DFT results

Al6AsP5 (Cm, #8), germanium incorporated on the phosphorus sublattice (Ge_P) (site 2 of 3), 1 in 15; LDA (remark: doubtful: it includes the strain energy of another functional's geometry); substitution energy 2.44 eV
ordered Ba0.5Ca0.5FeO3 (P4/mmm, #123), cadmium incorporated on the calcium sublattice (Cd_Ca), 1 in 4; r2SCAN; substitution energy 5.00 eV
ScHfPtPd (F-43m), neutral Pd vacancy, 32-atom cell; r2SCAN+SOC; density of states within about 0.4 eV of the Fermi level 0.761 states/eV per atom
ordered NiGa0.8Al0.2 (P4/mmm, #123), (110)-oriented surface, 4.1 Å film; PBEsol; work function 4.86 eV